## monoclinic ordered TiSi0.5Ge1.5(100) surface (No. 5), 8.7 Å thick film
rev-vdW-DF2 results
remark: doubtful: it includes the strain energy of another functional's geometry
specific surface energy: 1.55 J m-2

## SnZnSe2 (R3m), sheet, 2 layers
PBE+D3(BJ) results
remark: doubtful
conduction band minimum below the vacuum level: 5.59 eV